First-principles data

r2SCAN+rVV10 gives Fm-3m Th(100) on Immm LiC(011) a shortest film–substrate distance of 2.58 Å and a dipole potential step across the interface of 1.05 eV.
r2SCAN+rVV10 predicts that a film of hexagonal Ta<sub>2</sub>GaC(0001) on cubic AlP(110) has a shortest film–substrate distance of 2.49 Å and a dipole potential step across the interface of 0.54 eV.
r2SCAN+rVV10 gives a film of cubic ZrRh<sub>3</sub>(100) on trigonal SrZn<sub>2</sub>P<sub>2</sub>(10-11) a shortest film–substrate distance of 2.26 Å and a dipole potential step across the interface of 1.73 eV.
r2SCAN+rVV10 predicts that a film of hexagonal LaGa<sub>2</sub>(0001) on orthorhombic GeSe(001) has a shortest film–substrate distance of 2.78 Å and a dipole potential step across the interface of -0.90 eV.